Crystal	Space group	System	Functional	Result
tetragonal Li4AgI5 (lithium silver iodide)	I4/mmm	-	PET-MAD-S 1.6 (machine-learned potential)	cell volume per atom 27.3 Å³/atom
rhombohedral LaFeCrO4 (lanthanum iron chromium oxide)	R3m	-	PET-OMat-S (machine-learned potential)	elastic stiffness c44 57.76 GPa
rhombohedral SnZnTe2 (tin zinc telluride)	R-3m	3 GPa	revTPSS	electronic DOS in a window of about ±0.2 eV centered on the Fermi energy 0.313 states/eV per atom; mean Fermi speed 8.296 10⁵ m/s
trigonal Mg2FeClBr5	P3m1	-	rev-vdW-DF2+U	net spin moment 0.44 μB per atom